crystal  system  functional  remark  nuclear quadrupole coupling constant (NQCC) of gallium-69 [MHz]  spin density integrated over the atom's Voronoi cell [electrons]
α-gallium nitride  v_N-v_Ga associate, charge +3, spin 3/2, about Cs symmetry, nucleus: Ga with 4 N at 1.93 to 1.95 Å, 1.93 Å from the atom with the most spin, mean of 2 alike  PBEsol on HSE06 geometries  a state with opposed spins is lower; the ground state is unsure  -9.62  0.000
monoclinic gallium oxide  N_i defect, charge 0, spin 1/2, about C1 symmetry, nucleus: Ga with 1 N at 1.94 Å and 5 O at 1.95 to 2.15 Å, 1.94 Å from the atom with the most spin  r2SCAN on HSE06 geometries  -  -26.0  -0.004